RPBE//rev-vdW-DF2 gives Rh(acac)2* + O* → Rh(CH₃C(O)CHC(CH₂)O)(acac)* + OH* on Rh(100) (acac: acetylacetonate) an activation energy relative to the separately adsorbed reactants of 0.72 eV.

RPBE on rescaled r²SCAN geometries predicts that a free-standing (101̄0) nanofilm (thickness 1.84 nm) of trigonal Cu₂Al₃ (P3̄m1) (16 atomic layers, both faces Al-terminated, 300 K, current along [0001]) (remark: not checked against measurements) has a G_ball/W (ΔEF = -0.2 eV) of 9.00 G₀/nm, a G_ball/W (ΔEF = -0.1 eV) of 9.52 G₀/nm, a G_ball/W (ΔEF = +0.1 eV) of 8.74 G₀/nm and a G_ball/W (ΔEF = +0.2 eV) of 8.71 G₀/nm.

RPBE//rev-vdW-DF2 gives the bimolecular surface step RuCl(CO)₃(ad) + Al(CH₃CH(CH₂)CH₃)3Cl(ad) → Ru(CH₃CH(CH₂)CH₃)Cl(CO)₃(ad) + Al(CH₃CH(CH₂)CH₃)2Cl(ad) on the Al/Ru-terminated (110) facet of RuAl (remark: a much lower path may exist) an activation energy relative to the separately adsorbed reactants of 1.58 eV.

RPBE//rev-vdW-DF2 predicts that the reaction CCHCHCHC* → CHCHCHC* + C* on Al/Cu-terminated θ-CuAl₂(101) (remark: not checked against measurements; the surface itself rearranges) has a ΔE of reaction with adsorbates at infinite separation of 0.55 eV.

r²SCAN on r²SCAN+rVV10 geometries gives the reaction Si-O + NH3 → Si-NH2 + H-O of one molecule with one Si-O bond in amorphous TiSi2O6 (at one 1.63 Å bond picked as typical, with the attacked Si bonded to 4 O, and the leaving O to 2 Si at an angle of 126° to the bond) (remark: the same calculation in r2SCAN+rVV10 missed its lab check on reaction energies; a learned potential made the glass; other bonds change too; the search is unsure in glasses with a metal; counted from a lower form of the glass) a reaction energy relative to the gas-phase molecule and the pristine glass (negative = exothermic) of 0.94 eV.

RPBE//rev-vdW-DF2 predicts that the reaction CH3CH(CH3)OH* → CH3C(CH3)OH* + H* on Ru(0001) precovered with 4.9 C2H5 per nm² (1.02 nm² cell) (remark: the layer has a lower arrangement that the search missed; the search may have missed a lower arrangement of the layer; the reactant is unbound in this method, so this means little) has a forward barrier Ea,fwd, referenced to the adsorbed reactant of 1.76 eV.

ωB97M-V/SMD//B3LYP-D4 predicts that the first transition state in the aqueous cleavage of the Si-O bond of SiF3-OSiH3 (a cluster model of SiO2) by acetic acid (3 further explicit waters, etchant at 1 mol/L, associative path; at this point: Si-O forms) has a Wiberg bond index of the Si–O bond to the leaving group of 0.76, an IAO partial charge of the central Si of 2.08 e, a leaving O atom charge (IAO) of -1.02 e and a Wiberg bond order of the Si–O bond being formed of 0.20.

r²SCAN+rVV10 predicts that the band of the umbrella of CH3 bonded to C (mixed with the wag of CH2 bonded to C and N; 7 modes per cell) at the reacting site after the step Si-H* + Hf(NEt2)4 → Si-Hf(NEt2)3* + HNEt2 on H-terminated Si(100)-(2×1) (one H per dimer atom) (1.2 nm² cell) (remark: the product may have lower forms) has a harmonic band position averaged over modes with intensities as weights of 1380 cm^-1 and a harmonic freq. (deuterated, H → D) of 1128 cm^-1.

rev-vdW-DF2 gives SiH3N(CH3)2 adsorbed on Si-terminated CoSi2(111) precovered with 2.7 Me-amd per nm² (1.49 nm² cell, Me-amd: N,N'-dimethylacetamidinate) (remark: this method missed its lab check on clean surfaces; an adsorbed state may be short-lived; the layer has a lower arrangement that the search missed) an adsorption energy, with more negative values meaning stronger binding of -0.42 eV.

LAK on r²SCAN geometries gives a Zn atom (bonded to 4 O at 1.93 to 2.13 Å) in amorphous indium zinc oxide with an atomic In:Zn ratio of 2:1 (defect-free, quenched sample 5) (remark: such values missed their lab check; a learned potential made the glass) an electric quadrupole interaction constant C_Q(⁶⁷Zn) of -21.0 MHz.

r²SCAN on HSE06 geometries gives a Si–H defect pair (Si_Hf–Hᵢ) in ferroelectric orthorhombic hafnium dioxide (charge 0, spin 1/2, about C1 symmetry, nucleus: O with 1 Si at 1.64 Å and 2 Hf at 2.12 to 2.23 Å, 1.64 Å from the atom with the most spin) (remark: this charge is never the stable one; the electron may be partly the host's own; in a test radical the isotropic part was over 25% off the all-electron value) an a_iso(¹⁷O) of -26.8 MHz and an anisotropic ¹⁷O hyperfine coupling constant b (A∥ = a + 2b) of -5.59 MHz.

rev-vdW-DF2 predicts that the reaction SiH2I2* → SiH2I* + I* on Si-terminated tetragonal MoSi2(112) precovered with 9.7 CO per nm² (1.24 nm² cell) (remark: this method missed its lab check on clean surfaces' barriers; the surface itself rearranges; the layer rearranges into a lower form than its reference; an adsorbed state may be short-lived; the layer has a lower arrangement that the search missed; the barrier may be too high, as the path starts above the reactants' lowest state; counts from the reactant's rearranged layer; the top may be too high, as its layer is in a higher form than the reactant's; may include a further rebuilding of the surface) has a forward barrier Ea,fwd, referenced to the adsorbed reactant of 2.08 eV.